First-principles data

LDA run on Ru₂B₃ (ruthenium boride) (space group P6₃/mmc, hexagonal), (10-13) surface plane finished: surface energy = 3.33 J/m²
r²SCAN run on intermetallic Li₂Ni₃Zn₄ (space group P-3m1, trigonal), (11-20) surface plane, without spin polarization finished: surface energy = 1.33 J/m²
GGA-PBEsol run on intermetallic MoZn₇ (space group Fm-3m, cubic), (100) surface plane finished: surface energy = 1.40 J/m²
r2SCAN+rVV10 run on ErAsTe (space group Pnma, orthorhombic), (103) surface plane finished: surface energy = 0.98 J/m²
r2SCAN+rVV10 run on RbHgAs (rubidium mercury arsenide) (space group P6₃/mmc, hexagonal), (0001) surface plane finished: surface energy = 0.47 J/m²
r²SCAN run on ordered GeSe₀.₇₅S₀.₂₅ (space group Pm, monoclinic), (100) surface plane finished: surface energy = 0.19 J/m²
r2SCAN+rVV10 run on TlCu₂Te₃ (thallium copper telluride) (space group Cc, monoclinic), (101) surface plane finished: surface energy = 0.50 J/m²
r2SCAN+rVV10 run on Li₃AuS₂ (lithium gold sulfide) (space group Ibam, orthorhombic), (112) surface plane finished: surface energy = 0.60 J/m²
GGA-PBEsol run on La3Si (space group P42/n), (101) surface finished: surface energy = 0.89 J/m²
r²SCAN run on InAl4Sb5 (space group I-4), (120) surface finished: surface energy = 0.61 J/m²
r²SCAN run on intermetallic SrLaIn (space group P6₃/mmc, hexagonal), (0001) surface plane finished: surface energy = 0.70 J/m²
r²SCAN run on TiNb₃Al₂C₂ (titanium niobium aluminum carbide) (space group P3m1, trigonal), (01-11) surface plane finished: surface energy = 2.36 J/m²
r²SCAN run on Ba₂Nb₁₅O₃₂ (barium niobium oxide) (space group R-3, rhombohedral), (0001) surface plane finished: surface energy = 0.80 J/m²
r2SCAN+rVV10 run on Gd₂Te₅ (gadolinium telluride) (space group Cmcm, orthorhombic), (010) surface plane finished: surface energy = 0.18 J/m²
r2SCAN+rVV10 run on Hf8ON2 (space group C2/m), (100) surface finished: surface energy = 2.38 J/m²
r²SCAN run on GdFe4Al8 (space group I4/mmm), (211) surface finished: surface energy = 1.87 J/m²
r²SCAN run on murdochite-type Mg₆MnO₈, (210) surface plane finished: surface energy = 1.86 J/m²
r²SCAN run on Ba₂Zn₃As₂O₂ (space group I4/mmm, tetragonal), (105) surface plane (remark: may be polar) finished: surface energy = 0.77 J/m²
r²SCAN run on SrLa₈Sc₇O₂₄ (strontium lanthanum scandium oxide) (space group P-1, triclinic), (201) surface plane finished: surface energy = 1.06 J/m²
r²SCAN run on Al5Ge (space group Cmmm), (151) surface finished: surface energy = 0.81 J/m²
r2SCAN+rVV10 run on Sr₃Ga₂O₆ (strontium gallium oxide) (space group I4/mmm, tetragonal), (001) surface plane finished: surface energy = 0.90 J/m²
r²SCAN run on CaZn2F6 (space group Pbcn), (111) surface finished: surface energy = 0.62 J/m²
r2SCAN+rVV10 run on Ag2ZnSiSe4 (space group Pc), (032) surface (remark: perhaps lowered by a distortion) finished: surface energy = 0.41 J/m²
r²SCAN run on intermetallic V₆IrGa (space group Pm-3, cubic), (100) surface plane finished: surface energy = 2.67 J/m²
r2SCAN+rVV10 run on carbon disulphide (CS₂) (space group Cmce, orthorhombic), (021) surface plane finished: surface energy = 0.12 J/m²
RPBE run on Pd₂B (palladium boride) (space group Pnnm, orthorhombic), (120) surface plane finished: surface energy = 1.22 J/m²
r2SCAN+rVV10 run on Sn₁₆Sb(BF₄)₇F₂₈ (space group Cm, monoclinic), (001) surface plane (remark: perhaps lowered by a distortion) finished: surface energy = 0.17 J/m²
r²SCAN run on pyrochlore iridate Y₂Ir₂O₇, (110) surface plane finished: surface energy = 1.81 J/m²
r2SCAN+rVV10 run on thallium(I) metavanadate (TlVO₃) (space group Pbcm, orthorhombic), (110) surface plane finished: surface energy = 0.43 J/m²
r²SCAN run on LuGe₂ (lutetium germanide) (space group Cmcm, orthorhombic), (061) surface plane finished: surface energy = 1.00 J/m²
r²SCAN run on NbNi₁₅Si₂₄ (niobium nickel silicide) (space group P3m1, trigonal), (0001) surface plane, without spin polarization finished: surface energy = 1.50 J/m²
r²SCAN run on calcium-ferrite-type CaGa2O4 (space group Pnma), (101) surface finished: surface energy = 1.37 J/m²